| crystal | system | theory | remark | ZPE(TS) − ZPE(separated reactants) [eV] |
|---|---|---|---|---|
| amorphous TiO2 with 4.1 OH per nm² | reaction C5H13O3Si* + H2O → C5H14O3Si + OH* at a full inhibitor layer of trimethoxy(propyl)silane (bound by Si(nPr)(OMe)3 + H* → SiC5H13O2* + CH4O; 2.0 per nm²), 1.46 nm² cell | r2SCAN+rVV10 | one patch of a glass that a learned potential made; the reference surface relaxed to a lower form | 0.02 |